Calculated properties

compound  symmetry  case  theory  remark  result  measured
LaPdIn  P-62m  (10-10) surface, ending in La over Pd  r²SCAN  -  vacuum work function 2.79 eV  -
Y<sub>2</sub>OS<sub>2</sub>  #14  F atom occupying a S lattice site (F<sub>S</sub>), 4e Wyckoff site, (x, y, z) = (0.18, 0.63, 0.58)  r2SCAN with HSE06 band edges  -  transition level ε(1+/0) measured from the VBM 3.48 eV; transition level ε(1+/0) measured down from the CBM 0.10 eV  -
Ga<sub>3</sub>O<sub>7</sub>P  #160  F atom occupying an O lattice site (F<sub>O</sub>), site multiplicity 9, Wyckoff letter b, coordinates 0.21, 0.79, 0.77  r2SCAN with HSE06 band edges  -  transition level ε(1+/0) measured from the VBM 4.86 eV; transition level ε(1+/0) measured down from the CBM 0.58 eV; transition level ε(0/1−) measured from the VBM 4.86 eV; transition level ε(0/1−) measured down from the CBM 0.57 eV  -
ZnO  #216  Al atom occupying a Zn lattice site (Al<sub>Zn</sub>)  r2SCAN with HSE06 band edges  further charges may be stable  transition level ε(1+/0) measured from the VBM 2.37 eV; transition level ε(1+/0) measured down from the CBM 0.03 eV  ZnO (P63mc): defect level below the conduction band 53 meV (for Al, donor, dilute limit), defect level below the conduction band 55 meV (for Al, donor, Zn site)
Sr3WO6  R-3  N on O's site, site 18f at 0.03 0.17 0.9  r2SCAN with HSE06 band edges  further charges may be stable  N<sub>unpaired</sub> (q = +3) 0.00; N<sub>unpaired</sub> (q = +2) 1; N<sub>unpaired</sub> (q = 0) 1; N<sub>unpaired</sub> (q = -1) 0.00  -
PrNaTe<sub>2</sub>  #227  N atom occupying a Te lattice site (N<sub>Te</sub>)  r2SCAN+rVV10 with HSE06 band edges  4f levels left out  transition level ε(0/1−) measured from the VBM 0.05 eV; transition level ε(0/1−) measured down from the CBM 1.58 eV  -
ZnMgSrF<sub>6</sub>  #163  F-site vacancy (V<sub>F</sub>)  r2SCAN with HSE06 band edges  further charges may be stable  free-to-bound emission linewidth at 300 K (hole capture in charge state -1) 0.88 eV  -
ordered CdTe<sub>0.25</sub>Se<sub>0.75</sub>  #215  (110) facet, top layer Cd<sub>2</sub>Se<sub>2</sub>, then Cd<sub>2</sub>TeSe, from the bulk band edges  HSE06  -  VBM depth below vacuum 6.06 eV  -